Calculated properties

O-transfer step from adsorbed CH<sub>2</sub>CO to the Ru(10-15) surface, CH<sub>2</sub>CO* → CH<sub>2</sub>C* + O*
functional: rev-vdW-DF2
remark: not checked against measurements
reaction energy (each species adsorbed separately): -1.12 eV